Calculated properties

r²SCAN gives Ru_i in calcium fluoride (No. 225) a distance from the Ru atom to its nearest neighbour, Ca (charge -3) of 2.32 Å and a distance from the Ru atom to its nearest neighbour, Ca (charge -4) of 2.28 Å.